Ca(Cr₀.₇₅Al₀.₂₅)₂O₄ in Pnma, no. 62, random-alloy phase
functional: r2SCAN+U
volume per atom: 10 Å3/atom

C12H8Cl2FeN4 in P21/c, (010) surface, ending in N over H, CH, N and C, from the bulk band edges
functional: HSE06
electron affinity χ: 3.6 eV

4H-carborundum in P6₃mc, no. 186, Pᵢ
functional: DD-RSH-CAM
remark: further charges may be stable
charge-state transition level (+3/+1) referenced to the VBM: 1.17 eV
charge-state transition level (+3/+1) under the CBM: 2.18 eV
charge-state transition level (+1/-1) referenced to the VBM: 2.35 eV
charge-state transition level (+1/-1) under the CBM: 1.01 eV

AsSe₂ in C2/m, no. 12, (1 1 0) slab, As-terminated, with AsSe beneath, from the bulk band edges
functional: HSE06
electron affinity χ: 4.0 eV

Au₂(SeO₃)₂(SeO₄) in Cmc2₁, no. 36, Sr_Au
functional: r2SCAN+rVV10 with HSE06 band edges
remark: further charges may be stable
acceptor ionization energy (0/-1): 1.43 eV
charge-state transition level (0/-1) under the CBM: 1.23 eV

Cr₀.₅Mn₀.₅Au₄ in I4/m, no. 87, random-alloy phase
functional: r2SCAN
volume per atom: 17 Å3/atom

diamond-cubic carbon, potassium hopping between interstitial positions, q=+1
functional: HSE06
remark: r2SCAN's value in the smaller cell, where this and the later corrections are taken, differs from the larger cell's by 0.26 eV
migration barrier in all three dimensions: 2.63 eV

bixbyite yttrium sesquioxide, Oᵢ-Oᵢ
functional: r2SCAN
remark: O_i–O_i(-4) is lower with its parts further apart
binding energy Eb (Oᵢ′′ + Oᵢ′′ ⇌ (Oᵢ–Oᵢ)′′′′, > 0 is attractive): -1.30 eV

RhZn₅ in Immm, no. 71, (0 0 1) slab, terminated by 2 Zn, with RhZn beneath
functional: r2SCAN
surface energy per unit area: 1.3 J m-2

aluminium arsenide, tin hopping between interstitial positions, q=+2
functional: HSE06
migration barrier in all three dimensions: 0.99 eV

CdSn₀.₁Si₀.₉P₂ in I-42d, no. 122, random-alloy phase
functional: HSE06
conduction band edge near k = (0.21, 0, 1) relative to the VBM: 2.23 eV

gallium monophosphide, fluorine hopping between interstitial positions, q=-1
functional: RPA+ on r2SCAN's orbitals
remark: not checked against measurements
migration barrier in all three dimensions: 1.13 eV

YSi₃ in I4/mmm, no. 139, (1 0 1) slab, terminated by 2 Si, with Si beneath
functional: r2SCAN
outward displacement of the outermost Si atoms relative to the slab centre: -0.12 Å

ordered W₀.₅Mo₀.₅Se₂ in Cmm2, no. 35, v_Mo
functional: r2SCAN+rVV10 with HSE06 band edges
remark: further charges may be stable
zero-phonon line for hole capture in charge state -2: 0.94 eV
lattice relaxation energy for hole capture by the -2 charge state: 0.05 eV
vertical emission energy for radiative hole capture by the -2 state: 0.88 eV
luminescence band width at 300 K for capture of a hole by the defect with charge -2: 0.12 eV

aluminium nitride, Hᵢ-Ca_Al
functional: HSE06
remark: shallow levels aren't counted
maximum stable charge: 1 e
most negative stable charge state: -2 e

Ga₅P₃Se₃ in Pmm2, no. 25, F_Se, 1b (0, 0.5, 0.26)
functional: r2SCAN with HSE06 band edges
number of unpaired electrons (q = +1): 0.00
number of unpaired electrons (q = 0): 1
number of unpaired electrons (q = -1): 0.00

KGeF₃ in P2₁/m, no. 11
functional: HSE06
calculated monolayer energy gap: 5.70 eV

chalcopyrite-type CuPN₂, Zn_Cu
functional: r2SCAN with HSE06 band edges
charge-state transition level (+1/0) referenced to the VBM: 3.23 eV
donor ionization energy (+1/0): 0.05 eV

disilver sulfide in Cmcm, no. 63, (0 1 0) slab, S-terminated, with Ag beneath
functional: r2SCAN
outward displacement of the outermost S atoms relative to the slab centre: 0.05 Å

TiHf (Hf content 50%) in P6₃/mmc, no. 194, random-alloy phase
functional: r2SCAN
volume per atom: 20 Å3/atom

Cu6SnWS8 in F-43m, Sb on Sn's site
functional: r2SCAN with HSE06 band edges
luminescence band width at 300 K for capture of a hole by the defect with charge 0: 0.27 eV

ScVTe₂O₈ in P2₁/c, no. 14, Te_V
functional: r2SCAN+rVV10 with HSE06 band edges
number of unpaired electrons (q = +1): 0.00
number of unpaired electrons (q = -1): 0.00
number of unpaired electrons (q = -2): 1

ZnInSbF6 in P3
functional: r2SCAN+rVV10
layer height h from lowest to highest nucleus: 3.59 Å
layer strain upon isolation from the bulk: -1.1 %
stacking period per layer in the parent crystal: 5.09 Å
shortest interlayer contact distance d_min: 2.91 Å

Sr₅CaSe₆ in C2/m, no. 12, (0 1 0) slab, Sr₂Se₂-terminated, with SrCaSe₂ beneath, from the bulk band edges
functional: r2SCAN+rVV10
electron affinity χ: 2.1 eV

theta-aluminum(III) oxide, F_O-F_O
functional: HSE06
binding energy Eb (F_O• + F_O• ⇌ (F_O–F_O)••, > 0 is attractive): -0.39 eV
binding energy Eb (F_O′ + F_O• ⇌ (F_O–F_O)×, > 0 is attractive): 1.18 eV
binding energy Eb (F_O′ + F_O× ⇌ (F_O–F_O)′, > 0 is attractive): 1.35 eV
binding energy Eb (F_O′ + F_O′ ⇌ (F_O–F_O)′′, > 0 is attractive): 0.72 eV

ordered CdTe₀.₂₅Se₀.₅S₀.₂₅ in I-42m, no. 121, v_Cd
functional: r2SCAN+rVV10 with HSE06 band edges
charge-state transition level (+2/0) referenced to the VBM: 0.33 eV
charge-state transition level (+2/0) under the CBM: 1.23 eV
charge-state transition level (-1/-2) referenced to the VBM: 0.92 eV
charge-state transition level (-1/-2) under the CBM: 0.64 eV

beta-Si3N4 in P63/m, Hf on Si's site next to O on N's site
functional: r2SCAN
remark: some electrons of Hf_Si(-2) may be the host's own; the host may rearrange around O_N(-1)
binding energy Eb (Hf_Si′′ + O_N′ ⇌ (Hf_Si–O_N)′′′, > 0 is attractive): 1.94 eV

aluminum orthotantalate in I4₁md, no. 109
functional: r2SCAN with HSE06 band edges
remark: only lower bounds
p-type Fermi-level pinning energy relative to the valence band maximum: 1.62 eV
n-type pinning energy below the conduction band minimum: 0.22 eV

Pb₃SnTe₄ in Pm-3m, no. 221, (1 1 0) slab, terminated by a half layer of Pb₂Te₂, with PbSnTe₂ beneath, from the bulk band edges
functional: r2SCAN+rVV10
IP: 4.0 eV

2H-AgInO2 in P63/mmc, (11-20) surface, ending in AgInO2 over AgInO2
functional: r2SCAN
calculated surface electronic gap: 0.75 eV

AgCuHgSiSe₄ in I-4, no. 82, Hᵢ, under the most favorable growth conditions for the defect
functional: r2SCAN with HSE06 band edges
E_f(q = +1, EF = E_VBM): 0.78 eV
E_f(q = 0, EF = E_VBM): 1.63 eV
E_f(q = -1, EF = E_VBM): 2.66 eV

Al₃SbC₃ in R-3m, no. 166, random-alloy phase
functional: r2SCAN
remark: The cell didn't keep the structure that is given, since its atoms moved up to 1.8 Å from their sites and it was strained by 5%, so its values are those of a distorted form
mixing enthalpy ΔH_mix: 76.0 meV atom⁻¹
enthalpic interaction parameter: 0.709 eV per shared site
ρ: 4.20 g/cm3
relative excess volume V^E/V_Vegard: 1.3 %